crystal	system	theory	remark	result
freestanding HfO₂ membrane with (110) faces and 6 cation layers, derived from the tetragonal P42/nmc polymorph	indexed on a 3.6 × 3.6 × 5.2 Å cell, in-plane lattice relaxed, with areas as cut, bare, held to its symmetry	r²SCAN on r²SCAN+rVV10 geometries	not checked against measurements	energy of the crystal that it was cut from relative to the bulk monoclinic (P21/c) phase 147.5 meV per cation
a free-standing (101) film of 8 cation layers cut from polar orthorhombic (Pca21) ZrO2	polar axis c, with 1 HCl taken up on each face per 37 Å² cell, faces named by its polarization as cut	one-shot HSE06 on r²SCAN+rVV10 orbitals and geometries	not checked against measurements	energy of the crystal that it was cut from relative to the bulk monoclinic (P21/c) phase 62.4 meV per cation
a free-standing (111) film of 6 cation layers cut from polar orthorhombic (Pca21) Hf0.5Zr0.5O2	polar axis c, Hf and Zr in alternate planes, bare	r²SCAN+rVV10	not checked against measurements	energy of the crystal that it was cut from relative to the bulk monoclinic (P21/c) phase 38.7 meV per cation; vacuum level at the polarization's positive face minus that at its negative face -2.31 eV